Crystal & Symmetry & Case & Functional & Remark & Energy relative to zinc blende [meV/atom] \\
\hline
wurtzite beryllium sulfide & - & - & DFT-PBE & - & 6.30 \\
boron phosphide & P-6m2 & - & PW91 & doubtful: it includes the strain energy of another functional's geometry & 1334 \\
rock-salt aluminum arsenide & Fm-3m & - & GFN1-xTB (tight binding) & - & -83.81 \\
rock-salt indium nitride & Fm-3m & started as rocksalt & SCAN & - & 174.7 \\
wurtzite mercury selenide & P6_3mc & - & DFT (LDA) & doubtful: it includes the strain energy of another functional's geometry & 6.16 \\
cadmium sulphide & P-6m2 & - & r2SCAN+rVV10 & doubtful: it includes the strain energy of another functional's geometry & 266.4 \\
aluminum antimonide & P6_3/mmc & - & DFT-PBE & doubtful: it includes the strain energy of another functional's geometry & 198.2 \\
4H-silicon carbide & P6_3mc & started as P63mc (form 1) & WC & doubtful: it includes the strain energy of another functional's geometry & -1.01 \\